formula, case, theory, remark, d_min(S_ads-Ru_surf) [angstrom]
thiophene adsorbed on bare Ru(0001), "coverage 0.99 per nm², intact", vdW-DF2, "at best metastable, as a reacted form is lower in r2SCAN+rVV10", 2.45